First-principles data

hydrogen-terminated Si(001) 2×1 surface, band of the bend of SiH bonded to three Si (4 modes per cell) at the reacting site after the step H* + H* → H2(g) (with one atom from each of two neighbouring top atoms that aren't dimerised (SiH-H and SiH-H); each site atom also has an outer H), simulation cell of 2.4 nm² | DFT (PBEsol) (remark: the product may have lower forms) | harmonic band position averaged over modes with intensities as weights: 591 cm-1
SiO2 (amorphous, surface OH: 4.1 nm⁻²), band of the bend of OH bonded to Si (mixed with the Si-O stretch of OH bonded to Si; motion of the slab's own bonds; the lower in wavenumber of 2 such; one mode per cell) at the reacting site before the step O-H* + SiCl4 → O-SiCl3* + HCl, simulation cell of 1.5 nm² | r2SCAN+rVV10 (remark: such values missed their lab check in r2SCAN+rVV10; one small patch, and a learned potential made the glass; less sure, as it couples to atoms that were held) | wave number (harmonic): 830 cm-1
β-Si3N4(0001) with 6.0 NH2/nm² and 6.0 NH/nm², band of the bend of NH bonded to two Si (mixed with the antisymmetric Si-N stretch of NH bonded to two Si; the higher in wavenumber of 2 such; one mode per cell) at the reacting site after the step N-H* + MoCl5 → N-MoCl4* + HCl, simulation cell of 1.5 nm² | r2SCAN+rVV10 (remark: such values missed their lab check in r2SCAN+rVV10; the product may have lower forms) | wave number (harmonic): 1180 cm-1 | harmonic frequency with H replaced by D: 1050 cm-1